{"compound": "Sn2GaPtBa", "space_group": "I4mm", "method": "GGA-PBEsol", "density of states within about 0.4 eV of the Fermi level [states/eV per atom]": 0.370, "shear modulus (Hill average) [GPa]": 34.89, "Young's modulus (Hill average) [GPa]": 89.77, "elastic constant C11 [GPa]": 117.8, "elastic constant C12 [GPa]": 34.17, "elastic constant C13 [GPa]": 53.46}